Calculated properties

| formula | symmetry | theory | mass density [g/cm3] | average nearest-neighbor distance ⟨d_NN⟩ [angstrom] | cell parameter a [angstrom] | unit-cell edge length c [angstrom] | mean In-site bond distance (CN = 4) [angstrom] |
|---|---|---|---|---|---|---|---|
| RbCuInN2 | P-4m2, tetragonal | DFT (PBE) | 4.755 | 2.354 | 3.982 | 6.427 | 2.175 |